crystal, space group, case, theory, remark, result
MgAl3B8, Pmmm, "neutral Mg-on-Al antisite (site 2 of 2), 48-atom cell", PBE, -, DOS near EF (about ±0.4 eV) 0.090 states/eV per atom
Ga2TeS, -, sheet, GLLB-SC, -, average electron effective mass 0.23 m_0
WSTe, #160, "atomically thin sheet, N = 2 layers", vdW-DF, doubtful, valence band maximum below the vacuum level 3.2 eV
Ti3HfCN3, #160, "Ti_Hf^{×}, 32-atom host supercell, chemical potentials taken from the elemental phases", optB86b-vdW, doubtful: it includes the strain energy of another functional's geometry, defect formation enthalpy ΔHf 0.1 eV